{"formula": "ferroelectric Pca2_1 Hf0.5Zr0.5O2(001) film sandwiched between Mo(110) electrodes under short-circuit conditions", "case": "8-cation-plane film, ordered cation arrangement, bcc Mo electrodes strained in-plane to match the film, sharp interfaces, single domain, P referenced to the cubic fluorite phase and pointing up, H interstitial between cation planes 6 and 7 counted from the bottom, 1 per 79 Å², charge-neutral supercell", "xc": "r2SCAN+rVV10", "remark": "not checked against measurements", "distance from the added H to the nearest Zr (after relaxation) [Å]": 2.42, "distance from the added H to the nearest O (after relaxation) [Å]": 0.97, "distance from the added H to the nearest Hf (after relaxation) [Å]": 2.64}